Calculated properties

| compound | case | functional | remark | vertical IE [eV] | adiabatic IP [eV] | adiabatic electron affinity (AEA) [eV] | vertical photodetachment energy of the anion [eV] |
|---|---|---|---|---|---|---|---|
| gaseous V(NEtMe)4 | name: tetrakis(ethylmethylamido)vanadium | r²SCAN-D4//ωB97X-D3(BJ) | not checked against measurements | 6.10 | 5.34 | 0.28 | 0.64 |